DFT results

compound  space group  theory  result
CuGaC4P2N2  Cmm2  DFT-r2SCAN  average P nearest-neighbor distance 1.544 Å
N5PRb2  Fmmm  DFT-r2SCAN  average P nearest-neighbor distance 1.509 Å
P3S2SbSe4  Cm  rVV10  average P nearest-neighbor distance 2.217 Å; average Sb nearest-neighbor distance 2.648 Å